Simulation summary

We ran r²SCAN+U on Fe(SeO3)F (P21/c) and found that its molecular-field ordering temperature is 100 K, its Curie-Weiss temperature θCW is -153 K, its magnon energy bandwidth is 12 meV and its largest spin-wave velocity is 6.3 km s⁻¹.

When La3CoO7 (lanthanum cobalt oxide) (#63) is calculated with r²SCAN+U, the net magnetization is 0.19 Bohr magnetons per atom.

We ran DFT-r2SCAN on Mg4Rh3 (I4/mmm) and found that its lightness in the CIE L*a*b* color space is 78, its CIELAB red-green coordinate a* is 1, its CIELAB b* (+ yellow, − blue) is 5 and its CIELAB chroma C* is 5.

We ran DFT-r2SCAN on the Ca-Au-Pb compound Ca3Au2Pb3 (#189) and found that its per-atom electron population of the occupied Au(5d) states is 9.8, its barycentre of the filled part of the Au 5d band referenced to the Fermi energy is -4.83 eV, its per-atom electron population of the occupied Pb(6s) states is 1.8, its barycentre of the filled part of the Pb 6s band referenced to the Fermi energy is -8.55 eV, its per-atom electron population of the occupied Pb(6p) states is 3.1 and its barycentre of the filled part of the Pb 6p band referenced to the Fermi energy is -2.10 eV.